Calculated properties

NaScSSe in R3m by SevenNet-0 (machine-learned potential) => formation energy from the elements -1.7 eV per atom
Fr₂NaLiS₂ in P4̄m2, no. 115 by DFT (r2SCAN) => formation energy from the elements -1.3 eV per atom